Calculated properties

Mg5Pd8Pt11 intermetallic in P4/mmm by r2SCAN meta-GGA => density 14.24 g/cm³, energy above competing phases 19 meV/atom, cohesive energy 4.80 eV/atom, states at Fermi level 0.83 per eV per atom
Ca4MgRh6Sb6 (calcium magnesium rhodium antimonide) in Im-3m by r2SCAN meta-GGA => density 7.20 g/cm³, energy above competing phases 20 meV/atom, cohesive energy 4.24 eV/atom, states at Fermi level 0.37 per eV per atom
Cs4PtAu3 intermetallic in P2/m by r2SCAN+rVV10 => magnetic moment 0.00 μB per atom
Li3MgPd2Ge2 (lithium magnesium palladium germanide) in P-4m2 by r2SCAN meta-GGA => ratio of the second-greatest to the greatest of the three principal plasma energies 1
CaPd2H2 in Imm2 by r2SCAN meta-GGA => density 6.75 g/cm³, cohesive energy 3.49 eV/atom, states at Fermi level 0.186 per eV per atom
ReAlSi in Cmcm by r2SCAN meta-GGA => calculated least direct gap 0.92 eV
CdIBr in Pmn21 by HSE06 with spin-orbit coupling => band gap with spin-orbit coupling in HSE06 2.53 eV, spin splitting at the valence edge in HSE06 88 meV, Rashba coefficient of the valence edge in HSE06 0.98 eV Å, share of the valence edge's spins on one axis in HSE06 100 %, overall share of the valence edge's spins on one axis in HSE06 100 %, spin splitting at the conduction edge in HSE06 9 meV
CsSbSCl2 in Cm by HSE06 hybrid DFT => calculated band gap 1.04 eV
Ti(SCN)2Cl2 in P-1 by r2SCAN+rVV10 => magnetic moment 0.00 μB per atom
Zn2H3(BF4) in Cm by HSE06+D3 => formation energy -1.51 eV per atom
pyrite-type cadmium peroxide by HSE06 hybrid DFT => calculated band gap 3.17 eV
Ag2HgSiSe4 in Pc by r2SCAN+rVV10 => electron effective mass 0.12 electron masses
Ir2FeAl in P4/mmm by r2SCAN, from the Fermi surface => mean plasma frequency 2.18 eV
ordered Sn0.5Ge0.5I2 in P21, temperature: 300, doping: 20 by a constant relaxation time in r2SCAN => Seebeck coefficient with 10²⁰ electrons per cm³ at 300 K from the bands alone -214 μV/K, Seebeck coefficient with 10²⁰ holes per cm³ at 300 K from the bands alone 154 μV/K
SrY3Pd4 intermetallic in Im-3m by DFT (PBEsol) => density 7.56 g/cm³, states at Fermi level 0.55 per eV per atom
MgZnGa intermetallic in Imm2, wavelength: 300, thickness: 10 by PBEsol, from the optical spectrum => plasma energy of the free electrons 9.20 eV